HSE06 gives a Mn-on-Mg substitution (Mn_{Mg}) in periclase (MgO) (charge: +2 e, spin state: S = 3/2, approximate point group: m-3m (O_h)) a net unpaired spin on all magnesium atoms combined of 0.02 electrons, a net unpaired spin on all manganese atoms combined of 3.00 electrons and a net unpaired spin on all oxygen atoms combined of -0.02 electrons.